| Compound | Space group | Case | Theory | Density of states within about 0.4 eV of the Fermi energy [states/eV per atom] |
|---|---|---|---|---|
| monoclinic Mg2RhAl4Ge2 | #12 | v(Al)^{0} center, 36-atom cell | r2SCAN meta-GGA | 0.186 |
| hexagonal ZrTa2 | #194 | - | GGA-PBEsol | 1.343 |
| hexagonal yttrium disilicide | - | - | r²SCAN+SOC | 0.510 |
| Ti2MoAu | P4/mmm | neutral Au vacancy, 32-atom cell | r2SCAN meta-GGA | 0.824 |